Calculated properties

c-BAs, Ru incorporated on the B sublattice, q = +1, defect density 1×10²⁰ cm⁻³, without phonon-carrier scattering
functional: HSE06 (partly with r2SCAN force constants) + T-matrix and Boltzmann transport
remark: the same calculation in r2SCAN missed its lab check on dopants that give free carriers; from a small supercell, whose images affect the defect strongly
drop in κ_lat at T = 300 K: 90 %
Δ(1/κ) at 300 K: 5.7 m K/kW

Si(100)-(2×1) with two H per dimer, one on each dimer atom, inhibitor layer of 3-hexyne (bound by hexyne + H* → C6H11*), surface cell area 1.18 nm²
functional: optB88-vdW//r2SCAN+rVV10
remark: r2SCAN+rVV10 missed its lab check on layers' densities and losses; this layer may not form
saturation uptake per unit area, until sites run out or further molecules gain over 0.5 eV less than the first: 3.4 molecules per nm²

AlMe2Cl adsorbed on dried amorphous SiO2, with strained, exposed Si and 1.4 free OH per nm², non-dissociative adsorption, θ = 0.69 nm⁻²
functional: RPA@PBEsol//r2SCAN+rVV10
remark: not checked against measurements; one small patch, and a learned potential made the glass; counts from the monomer, though the vapour can be largely dimers; the surface is metastable, as it has a lower form; at best metastable, as a reacted form is lower in r2SCAN+rVV10
adsorption energy, defined as E(adsorbate/surface) − E(surface) − E(free adsorbate): -1.57 eV

isolated system of one neutral lithium atom and one neutral gallium atom, ΔE = E_pair − ΣE_atom, lowest electronic state identified
functional: scalar-relativistic Hartree-Fock
remark: not checked against measurements
interaction energy ΔE_int at 2.2 Å: 0.016 eV

Al adatom on free-standing 1L 1H-MoSe2 with a V_Mo + 3V_Se defect complex of adjacent sites, cut from the upper face
functional: r2SCAN+rVV10
remark: this method missed its lab check
binding energy at the most stable site, relative to the free atom (positive = bound): 4.48 eV
transition-state energy relative to the isolated atom, for passage through the sheet: -4.08 eV
most favorable site energy measured from bulk aluminum: -0.75 eV
energy relative to bulk Al at the transition state for passing through: -0.35 eV
most favorable site energy, adatom on the perfect sheet as reference: -3.12 eV
relative energy of the pass-through transition state (zero: adatom on pristine sheet): -2.72 eV

low-density amorphous structure of InGaZnO4 at 4.75 grams per cubic centimetre, O atom (bonded to 2 In and 1 Ga; to 3 In and 1 Ga without the defect; 3.15 Å from the defect) at an O vacancy holding two H (charge 0; as two H on metals; the missing O was bonded to 2 In, 1 Ga and 1 Zn; nearest metals Zn at 2.0 Å, Ga at 2.4 Å, In at 2.5 Å, In at 2.5 Å and Ga at 3.3 Å)
functional: LAK on r2SCAN geometries
remark: such values missed their lab check; a learned potential made the glass
electric quadrupole coupling constant C_Q of the O-17 nucleus: 1.63 MHz

CaF2 in #225, Ta interstitial
functional: HSE
remark: a lower state may be missing; this method missed its lab check on levels
full width at half maximum of the emission band at 300 K for electron capture at charge +4: 0.94 eV

gaseous RhCp(SMe2), name: (cyclopentadienyl)(dimethyl sulfide)rhodium
functional: ωB97M-V//ωB97X-D3(BJ)
remark: a ground state's spin is unsure
Rh 4d character of the vertically ionized orbital: 44 %
C 2p character of the vertically ionized orbital: 34 %
Rh 5s character of the vertically ionized orbital: 12 %
S 3p character of the vertically ionized orbital: 6 %
RMS radius of the orbital vacated by vertical ionization: 1.9 Å